Calculated properties

formula & theory & remark & result \\
\hline
bare GaN(10-10) & r2SCAN+rVV10 & a thin slab's edges, which may be those of its other face & valence band edge energy on the absolute vacuum scale -5.85 eV; conduction band minimum relative to the vacuum level -3.89 eV \\
chlorinated monoclinic HfO2(-111), with 2.3 terminal Cl and 6.9 bridging Cl per nm² & HSE06//r2SCAN+rVV10 & a thin slab's edges, which may be those of its other face & valence band edge energy on the absolute vacuum scale -8.44 eV; conduction band minimum relative to the vacuum level -4.04 eV \\
β-Si3N4(0001) with 6.0 F and 6.0 NH per nm² & r2SCAN+rVV10 & a thin slab's edges, which may be those of its other face & valence band edge energy on the absolute vacuum scale -6.26 eV \\
bare GaAs(110) & HSE06//r2SCAN+rVV10 & a thin slab's edges, which may be those of its other face & valence band edge energy on the absolute vacuum scale -5.33 eV; conduction band minimum relative to the vacuum level -4.00 eV \\